First-principles data

Y2GaSbO7 in Imma, no. 74
functional: r²SCAN, averaged at 300 K
mean hole mass: 1.60 mₑ

ZrCo2Si2 in I4/mmm
functional: DFT (r2SCAN)
energy of formation: -0.7 eV per atom

RaInPbH in Pmn21, no. 31
functional: r²SCAN+rVV10
volume: 29 Å³ per atom

NaSrP in Pnma, no. 62
functional: DFT (r2SCAN)
density: 3.08 g/cm³
energy above competing phases: 8 meV/atom
cohesive energy: 3.07 eV/atom

thiospinel CuCo2S4
functional: DFT (r2SCAN)
least plasma energy over polarisations: 2.53 eV
share of sunlight that a flat surface absorbs: 57 %
transmittance of daylight through a film 200 nm thick: 0.0 %
ratio of the second-greatest to the greatest of the three principal plasma energies: 1

Cs4Pb3F10 in Pc, no. 7
functional: DFT (r2SCAN)
largest coupling of a shear thickness vibration: 25.0 %
largest transverse coefficient e31,f of a clamped film: 0.63 C/m²
largest harvesting figure e31,f²/ε: 3.2 GPa

LiSr2Ge6 in Amm2
functional: DFT (r2SCAN)
volume: 22 Å³ per atom

H3AsO3 in R3
functional: hybrid DFT (HSE06)
calculated band gap: 5.9 eV

LiYPd2 in Fm-3m, no. 225
functional: DFT (PBE)
energy of formation: -0.7 eV per atom

Ca2LaAlO5 in P4mm, no. 99
functional: DFT (r2SCAN)
calculated band gap: 3.1 eV

Pb2BiO2 in C2/m, no. 12
functional: rev-vdW-DF2
net moment: 0.0 μB per atom

NaCa4Al3O9 in R-3, no. 148
functional: r²SCAN, of the electrons alone, at long wavelengths
refractive index: 1.737
birefringence: 0.005
expt.: NaCa4Al3O9 (phase not stated): refractive index 1.71 (at 589 nm, greatest principal value)

RhBi2 in C2/m, no. 12
functional: r²SCAN+rVV10
energy of formation: 0.1 eV per atom

CaRh6P4 in P-6m2, no. 187
functional: DFT (r2SCAN)
volume: 14 Å³ per atom

HfZrTc2 in Fm-3m, no. 225
functional: DFT (r2SCAN)
net moment: 0.0 μB per atom

NaNH2 in Ama2
functional: r²SCAN+rVV10
calculated least direct gap: 3.40 eV